compound	symmetry	theory	VRH shear modulus G [GPa]	Hill Young's modulus E_H [GPa]	C11 [GPa]	C12 [GPa]	C44 [GPa]	Hill-averaged Poisson ratio
cubic LiAlC	F-43m	PET-OMat-S (machine-learned potential)	121.8	274.7	338.4	15.43	100.7	0.128